Crystal & Symmetry & System & Theory & ρ [g/cc] & Cohesion energy [eV/atom] & experiment \\
\hline
NaVO3 & Cm & no spin & DFT (r2SCAN) & 3.30 & 5.33 & NaVO3 (β, metamunirite, Pnma): density = 2.92 g/cm³ (calculated from unit cell, X-ray) \\